First-principles data

Task: estimate the DFT-PBEsol result for trigonal Ni5Cu3Al4 (space group P3m1) (at 20 GPa).
Answer: lattice parameter a 3.895 Å, lattice constant c 9.608 Å, mass density 7.788 g/cm3, average distance from each atom to its closest neighbor 2.361 Å, smallest first-neighbour distance of aluminum 2.333 Å and first-shell Al bond distance (max.) 2.852 Å

Task: estimate the DFT-PBEsol result for orthorhombic CdAgCu (space group Imma).
Answer: lattice parameter a 4.958 Å, length of lattice vector b 5.532 Å, lattice constant c 7.168 Å, mass density 9.589 g/cm3, average distance from each atom to its closest neighbor 2.659 Å and smallest first-neighbour distance of cadmium 2.917 Å

Task: estimate the DFT (LDA) result for L11 NiCu (under uniaxial strain of -0.8% in the [1-100] direction).
Answer: lattice parameter a 2.429 Å, lattice constant c 12.07 Å, mass density 9.823 g/cm3, average distance from each atom to its closest neighbor 2.429 Å, smallest first-neighbour distance of copper 2.429 Å and first-shell Cu bond distance (max.) 2.457 Å

Q: What does DFT-PBEsol give for tetragonal Pt6GaAl (space group P4/mmm) (at 1.5 GPa)?
A: The lattice parameter a is 3.874 Å, the lattice constant c is 7.745 Å, the mass density is 18.10 g/cm3, the average distance from each atom to its closest neighbor is 2.727 Å and the mean distance between the platinum site and the 12 closest atoms is 2.739 Å.

Task: estimate the DFT-PBEsol result for tetragonal Mg2CdZnO4 (space group P4/mmm).
Answer: lattice parameter a 4.402 Å, lattice constant c 4.402 Å, mass density 5.653 g/cm3 and average distance from each atom to its closest neighbor 2.201 Å

Task: estimate the DFT-PBEsol result for α-PbO2-type GeO2 (space group Pbcn).
Answer: lattice parameter a 4.326 Å, length of lattice vector b 5.345 Å, lattice constant c 4.791 Å, mass density 6.274 g/cm3 and average distance from each atom to its closest neighbor 1.876 Å
In experiments on GeO2 (phase not stated), the density is 4.228 g/cm³ (given as specific gravity).

Task: estimate the DFT-PBEsol result for delta-WN (space group P-6m2).
Answer: lattice parameter a 2.847 Å, lattice constant c 2.878 Å, mass density 16.26 g/cm3, average distance from each atom to its closest neighbor 2.185 Å and minimum distance from W to any other atom 2.185 Å
In the lab, WN (P-6m2) shows a = 2.893, c = 2.826 Å (delta, hexagonal) and a density of 15940 kg/m³, or 15.94 g/cm³ (hexagonal).

Task: estimate the DFT-r2SCAN result for monoclinic CoCuAl5 (space group Cm) (under uniaxial strain of +2.4% in the [010] direction).
Answer: lattice parameter a 11.87 Å, length of lattice vector b 2.761 Å, lattice constant c 6.310 Å, mass density 4.272 g/cm3, average distance from each atom to its closest neighbor 2.514 Å and smallest first-neighbour distance of aluminum 2.470 Å

Q: What does DFT-PBEsol give for trigonal Cd4TeSSe2 (space group P3m1) (-3% (0001) biaxial strain)?
A: The lattice parameter a is 4.189 Å, the lattice constant c is 29.02 Å, the mass density is 5.778 g/cm3, the average distance from each atom to its closest neighbor is 2.587 Å, the smallest first-neighbour distance of cadmium is 2.508 Å and the first-shell Cd bond distance (max.) is 2.786 Å.

Q: What does DFT-PBE give for a freestanding sheet of ScSbSeTe2?
A: The lattice parameter a is 4.164 Å, the average distance from each atom to its closest neighbor is 2.870 Å and the thickness t measured between outermost atomic centres is 6.920 Å.

Task: estimate the PBE+D3(BJ) result for monoclinic As4S3Se3 (space group Cm) (-2.25% (100) biaxial strain).
Answer: lattice parameter a 13.25 Å, length of lattice vector b 3.580 Å, lattice constant c 8.905 Å, mass density 4.995 g/cm3, average distance from each atom to its closest neighbor 2.449 Å and smallest first-neighbour distance of arsenic 2.309 Å
Experimentally, unstrained As4S3Se3 (amorphous) has a density of 3.92 g/cm³.

Task: estimate the DFT-PBE result for VRuP6 (space group P-1).
Answer: lattice parameter a 5.903 Å, length of lattice vector b 6.026 Å and lattice constant c 8.245 Å

Task: estimate the DFT-PBEsol result for rhombohedral RuNiAl4 (space group R-3m).
Answer: lattice parameter a 4.031 Å, lattice constant c 20.10 Å, mass density 4.716 g/cm3, average distance from each atom to its closest neighbor 2.464 Å, smallest first-neighbour distance of ruthenium 2.493 Å and first-shell Ru bond distance (max.) 2.548 Å

Q: What does DFT-PBE give for trigonal magnesium silicon nitride (MgSiN2) (space group P3m1)?
A: The lattice parameter a is 3.108 Å, the lattice constant c is 5.299 Å, the mass density is 3.011 g/cm3 and the average distance from each atom to its closest neighbor is 1.793 Å.
In the lab, MgSiN2 (Pna21) shows a density of 3140 kg/m³ (ceramic, 300 K).

Task: estimate the DFT-r2SCAN result for monoclinic Ti2V2Si3Ge (space group Pm) (under uniaxial strain of +2.4% in the [100] direction).
Answer: lattice parameter a 5.024 Å, length of lattice vector b 3.622 Å, lattice constant c 6.314 Å, mass density 5.124 g/cm3, average distance from each atom to its closest neighbor 2.473 Å and smallest first-neighbour distance of titanium 2.534 Å

Q: What does DFT-PBEsol give for rhombohedral SnTiN2 (space group R-3m)?
A: The lattice parameter a is 3.089 Å, the lattice constant c is 17.50 Å, the mass density is 6.705 g/cm3 and the average distance from each atom to its closest neighbor is 2.209 Å.

Q: What does DFT-PBE give for NbRu3Al2 (space group P-3m1)?
A: The lattice parameter a is 4.343 Å, the lattice constant c is 5.281 Å, the mass density is 8.662 g/cm3 and the average distance from each atom to its closest neighbor is 2.621 Å.

Q: What does DFT-r2SCAN give for rhombohedral Hf2Nb3N5 (space group R-3m)?
A: The lattice parameter a is 3.153 Å, the lattice constant c is 38.64 Å, the mass density is 10.57 g/cm3, the average distance from each atom to its closest neighbor is 2.219 Å, the smallest first-neighbour distance of niobium is 2.215 Å and the first-shell Nb bond distance (max.) is 2.261 Å.

Task: estimate the PBE+U result for monoclinic Ba2CoSO6 (space group C2).
Answer: lattice parameter a 9.768 Å, length of lattice vector b 5.691 Å, lattice constant c 9.790 Å and lattice angle β of the conventional cell 109.6 degrees

Q: What does DFT-PBEsol give for tetragonal LaMnGa2 (space group P4/mmm)?
A: The lattice parameter a is 3.281 Å, the lattice constant c is 7.013 Å, the mass density is 7.331 g/cm3, the average distance from each atom to its closest neighbor is 2.789 Å, the smallest first-neighbour distance of manganese is 2.672 Å and the first-shell Mn bond distance (max.) is 2.672 Å.

Task: estimate the DFT-PBEsol result for orthorhombic HZO (HfZrO4) (space group Pmmn).
Answer: lattice parameter a 3.569 Å, length of lattice vector b 3.569 Å, lattice constant c 10.31 Å, mass density 8.440 g/cm3, average distance from each atom to its closest neighbor 2.067 Å and smallest first-neighbour distance of hafnium 2.061 Å

Q: What does DFT-PBEsol give for Pb4HfZrSn2O12 (space group Amm2) (+0.5% biaxial strain in the (100) plane)?
A: The lattice parameter a is 8.137 Å, the length of lattice vector b is 8.245 Å, the lattice constant c is 8.398 Å, the mass density is 9.005 g/cm3, the average distance from each atom to its closest neighbor is 2.128 Å and the smallest first-neighbour distance of oxygen is 1.980 Å.

Q: What does DFT-PBEsol give for orthorhombic Ga2AlAs3 (space group Imm2) (under uniaxial strain of +0.8% in the [010] direction)?
A: The lattice parameter a is 4.024 Å, the length of lattice vector b is 12.17 Å, the lattice constant c is 5.662 Å, the mass density is 4.686 g/cm3, the average distance from each atom to its closest neighbor is 2.463 Å and the smallest first-neighbour distance of arsenic is 2.458 Å.

Task: estimate the DFT-PBEsol result for W2MoSi6 (space group C222) (+1.5% biaxial strain in the (001) plane).
Answer: lattice parameter a 4.644 Å, length of lattice vector b 8.052 Å, lattice constant c 6.532 Å, mass density 8.594 g/cm3, average distance from each atom to its closest neighbor 2.549 Å and smallest first-neighbour distance of silicon 2.542 Å